Simulation summary

Calculations on tetragonal Nb$_2$O$_3$Ta (P4/mmm, No. 123) (compare: mixture) with LDA yield a LDA-calculated energy gap of 0.00 eV.